compound	space group	system	method	remark	result
TiNbZn₄	No. 216	point defect V_{Zn}×, calculated in a cell of 24 atoms	GAM	-	DOS within ~0.4 eV of E_F 1.038 states/eV per atom
purple plague (AuAl2)	Fm-3m	Ta substituting for Al, 1 in 32	r2SCAN	doubtful	DOS within ~0.4 eV of E_F 0.321 states/eV per atom
PdPtGe	No. 129	-	vdW-DF-C09	-	DOS within ~0.4 eV of E_F 0.194 states/eV per atom
Mg₂Sc₃Ag	No. 123	-	rVV10	-	DOS within ~0.4 eV of E_F 1.130 states/eV per atom
BaIr₂In₉	No. 191	point defect Fe_{Ir}, 1-in-4 replacement	HSE06	-	DOS within ~0.4 eV of E_F 0.194 states/eV per atom
L12 titanium trialuminide	-	-	LDA	-	DOS within ~0.4 eV of E_F 0.551 states/eV per atom
IrWO5	Amm2	neutral Ir vacancy, 28-atom cell	HSEsol	-	DOS within ~0.4 eV of E_F 0.177 states/eV per atom
MoP	P3m1	Hf substituting for Mo, 1 in 18	v2-sregTM	-	DOS within ~0.4 eV of E_F 0.430 states/eV per atom
Cs₂KCdF₆	No. 12	-	HSE06	-	DOS within ~0.4 eV of E_F 0.528 states/eV per atom
MgYScAl	No. 216	-	SCAN	-	DOS within ~0.4 eV of E_F 0.610 states/eV per atom
SrCa₂Zn₂Si₂	No. 166	point defect V_{Zn}×, calculated in a cell of 28 atoms	r2SCAN	-	DOS within ~0.4 eV of E_F 0.461 states/eV per atom
Co2FeAl	Fm-3m	Mn substituting for Co, 1 in 16	r2SCAN+rVV10	-	DOS within ~0.4 eV of E_F 0.290 states/eV per atom; spin polarization P close to the Fermi level 19.80 %; total magnetic moment per cell 44.01 μB; maximum local spin moment 3.338 μB
BaZnIn₃	No. 107	point defect Bᵢ×, calculated in a cell of 25 atoms	PBEsol	-	DOS within ~0.4 eV of E_F 0.330 states/eV per atom
ZrNb₃Ti₂Ge₄	No. 38	-	WC	-	DOS within ~0.4 eV of E_F 0.472 states/eV per atom
Pd₄Ag₂Cu₃	No. 12	point defect Hᵢ×, calculated in a cell of 36 atoms	r2SCAN	-	DOS within ~0.4 eV of E_F 0.423 states/eV per atom
YSc₂WHf₃N₈	No. 12	-	PBEsol	-	DOS within ~0.4 eV of E_F 0.287 states/eV per atom; energy relative to the composition-weighted average of Sc₃WHf₃N₈ and Y₃WHf₃N₈ in their R3̄m forms 16.90 meV atom⁻¹